When a bismuth-on-tin substitution in CaNi4Sn2 [I4/mcm] (substitution level 1/8) is calculated with r²SCAN, the lattice constant a is 7.677 Å, the lattice constant c is 7.795 Å, the mean distance from the doped site to its 8 nearest neighbours is 2.652 Å and the change in volume per atom is 0.980 %.